DFT results

compound & symmetry & system & method & result \\
\hline
MoSi2-type AlAu$_{2}$ & - & - & GGA-PBEsol & volume 16.1 Å³ per atom \\
SiPbN2F2 & Cmmm & at 7.5 GPa & GGA-PBEsol & volume 11.2 Å³ per atom \\
NbP & I41md & - & PET-MAD-S 1.6 (machine-learned potential) & volume 16.0 Å³ per atom \\
VGaHg$_{4}$O$_{8}$ & F222 & - & PET-OMAD-S+D3(BJ) (machine-learned potential) & bulk modulus 76 GPa \\